amorphous InGaZnO4 of low density (5.53 g/cm³), O atom (bonded to 2 In and 1 Zn; 3.04 Å from the defect) (the lower in coupling of 2 such) at an O vacancy holding one H (charge +1; as H on metal; the missing O was bonded to 3 In and 1 Zn; nearest metals In at 1.8 Å, In at 2.5 Å, In at 2.8 Å, In at 2.9 Å and Zn at 3.0 Å) / LAK on r2SCAN geometries (remark: such values missed their lab check; a learned potential made the glass) / quadrupole coupling C_Q of ¹⁷O 4.74 MHz